Calculated properties

amorphous InGaZnO4 of low density (5.53 g/cm³), Zn atom (bonded to 4 O; 3.24 Å from the defect) at an O vacancy holding one H (charge +1; as H on metal; the missing O was bonded to 1 In, 1 Ga and 1 Zn; nearest metals Zn at 1.9 Å, In at 2.1 Å, Ga at 2.7 Å, Zn at 3.4 Å and Zn at 3.4 Å); r²SCAN (remark: not checked against measurements; a learned potential made the glass; includes a lasting rearrangement of the glass; without the cell's charged background, about 0.2 eV higher per unit of positive charge; with the core hole its sign may differ); initial-state chemical shift of the Zn 1s binding energy from its mean in the defect-free film: 0.26 eV; defect-induced initial-state shift in the Zn 1s binding energy of the same atom: 0.13 eV